Crystal; Space group; System; Theory; Remark; Surface energy [J/m2]
(001)-oriented orthorhombic Tl3NbS4 surface; Pnma; -; r2SCAN+rVV10; -; 0.32
half-Heusler YAuSn; F-43m; (100) surface; DFT-r2SCAN; may be polar; 1.36